Calculated properties

face-centered cubic elemental rhodium, Zn_Rh, on 1 of 27 sublattice sites
functional: optB88-vdW
N(E) within ~0.4 eV of EF: 1.441 states/eV per atom

HfNbTi3C5 (I4mm), (110) surface, 8.8 Å film
functional: r2SCAN meta-GGA
N(E) within ~0.2 eV of EF: 0.212 states/eV per atom

MgCeNi4 (F-43m), Cu substituting for Ni, 1 in 32
functional: DFT (PBEsol)
a-axis length: 6.932 angstrom
average bond length at the dopant site (6 nearest neighbors): 2.457 angstrom
change in cell volume per atom: 0.274 %

CaTlTeI (R3m, rhombohedral)
functional: r2SCAN+rVV10
CBM effective mass: 0.96 m₀